First-principles data

the study of doping limits (r²SCAN, against HSE06's band edges) gives RbKBiNbO$_6$ (space group Pc, no. 7) a p-type doping limit above the valence-band top of 1.67 eV and a n-type doping limit below the conduction-band bottom of -1.14 eV.
the study of doping limits (r²SCAN+rVV10, against HSE06's band edges) predicts that ordered InSb$_{0.5}$P$_{0.5}$ (space group I$\bar{4}$2d, no. 122) has a p-type doping limit above the valence-band top of -0.62 eV and a n-type doping limit below the conduction-band bottom of -0.78 eV.
the study of doping limits (r²SCAN, against HSE06's band edges) gives RuSeS (space group P2$_1$3, no. 198) a p-type doping limit above the valence-band top of -0.29 eV and a n-type doping limit below the conduction-band bottom of -1.34 eV.
the study of doping limits (r²SCAN, against HSE06's band edges) predicts that LaOS (space group Cmce, no. 64) has a p-type doping limit above the valence-band top of -0.67 eV and a n-type doping limit below the conduction-band bottom of 0.91 eV.
the study of doping limits (r²SCAN+rVV10, against HSE06's band edges) gives Ca$_3$MgSe$_4$ (space group Cmmm, no. 65) a p-type doping limit above the valence-band top of -0.30 eV, a n-type doping limit below the conduction-band bottom of 0.16 eV and a higher doping limit of 0.16 eV.
the study of doping limits (r²SCAN, against HSE06's band edges) gives KLa$_2$AgTe$_4$ (space group P2$_1$/c, no. 14) a p-type doping limit above the valence-band top of 0.82 eV, a n-type doping limit below the conduction-band bottom of 0.70 eV and a lower doping limit of 0.70 eV.
the study of doping limits (r²SCAN, against HSE06's band edges) predicts that Ba$_3$HgNb$_2$O$_9$ (space group P$\bar{3}$m1, no. 164) has a p-type doping limit above the valence-band top of 1.66 eV.
the study of doping limits (r²SCAN+rVV10, against HSE06's band edges) gives Ga$_2$SnGeTe$_2$ (space group R3m, no. 160) a p-type doping limit above the valence-band top of -0.70 eV and a n-type doping limit below the conduction-band bottom of 0.36 eV.